First-principles data

HSE run on Al7BN8 [Cm, No. 8], W_Al center, an ordered alloy, on the 4b site with 4 N neighbours at a mean 1.90 Å (remark: spin-orbit coupling matters here, and is left out; less sure for a partly filled d or f shell; the host's gap may be too narrow) finished: transition level above valence band (0/-1) = 3.79 eV, transition level below conduction band (0/-1) = 1.27 eV
RPBE on rescaled r2SCAN geometries run on Os [P63/mmc], free-standing 0.73 nm diameter [0001] nanowire, 13 atoms per repeat, 300 K, current along the wire (remark: not checked against measurements; functionals differ widely on its moments) finished: ballistic conductance = 9.23 G₀, ballistic conductance per cross-sectional area = 1.66 ×10¹⁵ S/m², ratio to the bulk's ballistic conductance per area = 1.18, ratio to the bulk's conductivity (at the same constant relaxation time) = 0.425, share of the ballistic conductance in the majority spin channel = 46 %
rev-vdW-DF2 on r2SCAN+rVV10 geometries run on hydrogenated amorphous silicon carbide (SiC:H) with 42% H (modelled as Si40C44H60), reaction Si-C + H2O → Si-OH + H-C of one molecule with one Si-C bond, at one 1.86 Å bond picked as typical, with the attacked Si bonded to 1 H and 3 C, and the leaving C to 4 Si at angles of 95°, 104° and 109° to the bond (remark: not checked against measurements; the glass is a bond-switching model) finished: energy of the molecule beside the bond before it reacts (relative to the free gas and the empty glass) = -0.16 eV
r2SCAN + T-matrix and Boltzmann transport run on zinc-blende Ge0.5Si0.5, H_i center, ordered model, charge -1, no free-carrier scattering, 1e20 defects/cm³ (remark: this method missed its lab check on dopants that give free carriers; the real, disordered material conducts heat much less well) finished: lattice thermal conductivity at 300 K (free paths limited by boundaries to 20 nm) = 9.03 W/(m K), lattice thermal conductivity at 300 K (free paths limited by boundaries to 100 nm) = 21.3 W/(m K), lattice thermal conductivity at 300 K (free paths limited by boundaries to 1000 nm) = 45.4 W/(m K)
r2SCAN molecular dynamics run on pristine copper (111) surface, one impact of a neutral 35 eV Ar atom, incident along the normal, aimed at a point 0.1 Å from the highest Cu atom, on a line that passes 0.10 Å from Cu at the top and 1.36 Å from Cu 2.1 Å below the top, slab at 0 K, depths below the host's highest atom, negative above it (remark: one trajectory, not a mean) finished: gain in potential energy (at 38.2 fs) = 12.36 eV, gain in potential energy (at 54.9 fs) = 8.34 eV, gain in potential energy (at 69.2 fs) = 15.82 eV, gain in potential energy (at 83.9 fs) = 14.63 eV, gain in potential energy (at 98.6 fs) = 18.26 eV, gain in potential energy (at 139.7 fs) = 17.65 eV
r²SCAN run on N-decorated O vacancy near the interface of amorphous HfO2 on amorphous In3GaZn2O8, 6.4 Å into the amorphous In3GaZn2O8 from interface 1 (remark: one site in one model; a lower structure may be missing; includes a wider rearrangement of the stack; not checked against measurements) finished: passivation reaction energy (negative if exothermic) exchanging atoms with N2 molecules (Fermi level at mid-gap of amorphous In3GaZn2O8) = 3.13 eV, passivation reaction energy (negative if exothermic) from NH3, releasing 3/2 H2 (Fermi level at mid-gap of amorphous In3GaZn2O8) = 4.12 eV
HSE06 on r2SCAN geometries run on a-InGaZnO4 (cooling rate 270 K/ps), In atom (bonded to 5 O and 1 H; to 6 O without the defect; 2.29 Å from the defect) at an O vacancy holding one H (charge -1; as H on metal; the missing O was bonded to 2 In and 2 Zn; nearest metals Zn at 1.8 Å, In at 2.1 Å, Zn at 2.1 Å, In at 2.4 Å and Ga at 3.3 Å) (remark: such values missed their lab check, which had only other elements; a learned potential made the glass; it may ionize in a larger cell; metals trap two of the electrons, and in HSE06 such forms are almost never as stable as charge +1) finished: quadrupole coupling C_Q of ¹¹⁵In = 298 MHz
r2SCAN-D4//ωB97X-D3(BJ) run on the gas-phase dissociative electron attachment e⁻ + LaOF → LaF⁻ + O (remark: not checked against measurements) finished: thermochemical threshold energy at 0 K = 6.65 eV
r2SCAN with HSE06 band edges run on cubic BAs [F-43m], Sn on As's site, with the pure elements as reservoirs (remark: not checked against measurements) finished: formation energy with Fermi level in mid gap = 2.05 eV, most stable charge with Fermi level in mid gap = -1 e
r²SCAN run on a-InGaZnO (In:Ga:Zn = 2:1:1), O atom (bonded to 4 In; 2.70 Å from the defect) at an O vacancy holding one H (charge +1; as H on metal; the missing O was bonded to 3 In and 1 Zn; nearest metals In at 1.9 Å, In at 2.5 Å, Zn at 2.6 Å, In at 2.7 Å and In at 3.3 Å) (remark: such values missed their lab check; a learned potential made the glass; includes a lasting rearrangement of the glass) finished: quadrupole coupling C_Q of ¹⁷O = -1.95 MHz, field-gradient asymmetry η = 0.30
GGA-PBEsol run on perovskite SrTiO3 with 1 Hf for Ti in 4 formula units, (001) film clamped to the lattice of SrMoO3, space group P1, pseudocubic axes a ≤ b, single domain at 0 K and fixed strain (remark: the same calculation in r2SCAN+rVV10 missed its lab check; for one orientation of the dopants; the cell is polar, so this may be a frozen ferroelectric's response; omits the quantum motion that keeps real SrTiO3 non-polar) finished: mean static permittivity = 69.3, static permittivity normal to the film = 51.1, static permittivity along a = 74.9, static permittivity along b = 81.9, static permittivity along c = 51.1
PBEsol ΔSCF on r2SCAN+rVV10 geometries run on pristine ruthenium (0001) substrate, C atom (in C4H9S; bonded to 2 H, C and S) of reacted BuSH (split into C4H9S (on Ru) and H (on Ru)), coverage 0.99 per nm² (remark: its lab check passed, but had no case like this; other products may be lower) finished: core-level C 1s binding energy (from the Fermi level, calibrated to one measured line) = 284.90 eV
ωB97M-V//ωB97X-D3(BJ) run on gaseous NiCl2(PH3), name: dichloro(phosphine)nickel (remark: not checked against measurements; spin-contaminated) finished: vertical ionization energy = 9.82 eV
scalar-relativistic ωB97M-V run on free pair of neutral helium and bromine atoms, lowest electronic state found, relative to the separate atoms (remark: not checked against measurements) finished: interaction energy (2.2 Å apart) = 0.234 eV, interaction energy (2.4 Å apart) = 0.100 eV, interaction energy (2.6 Å apart) = 0.039 eV, interaction energy (2.8 Å apart) = 0.012 eV
rev-vdW-DF2 on r2SCAN+rVV10 geometries run on Si-rich hydrogenated amorphous silicon nitride (a-SiN:H, 13 at.% H, Si52N56H16 supercell), reaction Si-N + NH3 → Si-NH2 + H-N of one molecule with one Si-N bond, at one 1.83 Å bond picked for a low product, with the attacked Si bonded to 3 N and 1 Si, and the leaving N to 3 Si at angles of 114° and 125° to the bond (remark: not checked against measurements; the glass is a bond-switching model) finished: energy of the molecule beside the bond before it reacts (relative to the free gas and the empty glass) = -0.51 eV
ωB97M-V//ωB97X-D3(BJ) run on gas-phase reaction TaClBr⁻ → TaCl⁻ + Br (remark: not checked against measurements; includes a large, rough spin-orbit shift; a ground state's spin is unsure) finished: dissociation energy at 0 K = 4.76 eV